Simulation summary

When a substitutional Pd impurity at the Ga site (Pd_Ga) in GaAs (q = 0, S = 3/2, approximately Td symmetry) is calculated with r²SCAN on HSE06 geometries (remark: the ground state is unsure), the net unpaired spin on all arsenic atoms combined is 1.74 electrons, the net unpaired spin on all gallium atoms combined is 0.41 electrons and the net unpaired spin on all palladium atoms combined is 0.85 electrons.